First-principles data

We ran PBE+D3 on a (110) slab of LaNaO₂ (space group I4₁/amd) (thickness t = 10.2 Å) and found that its electron affinity χ is 1.6 eV.